Calculated properties

| crystal | case | theory | remark | lowest migration barrier over all orientations under -2% biaxial strain in the (001) plane [eV] |
|---|---|---|---|---|
| InP | interstitial aluminum (Al_i) diffusion, path: the lowest for long-range travel, charge +3 | r2SCAN meta-GGA | it may have changed its form; this method missed its lab check | 1.509 |